Calculated properties

- 4H-SiC/SiO2 heterostructure formed on the polar faces, C atom (bonded to 4 Si at 1.78 to 1.87 Å; 2.7 Å from the defect's centre; 1.6 Å into the 4H-SiC from the interface at the Si face (0001) of 4H-SiC) at interstitial H (charge -1; 0.6 Å into the amorphous SiO2 from the interface at the Si face (0001) of 4H-SiC) in a stack: hybrid DFT (HSE06) (remark: one small model of the interface) IAO atomic charge of carbon in the electronic ground state -1.09 e